## zinc-blende aluminium arsenide (No. 216), Si–O complex (SiAl–OAs), energetically preferred configuration in each charge state
DFT-HSE06 results
remark: it may have changed its form; not checked against measurements
formation energy shift for q = 0 under -2% in-plane biaxial strain on (001), energetically preferred orientation: -423 meV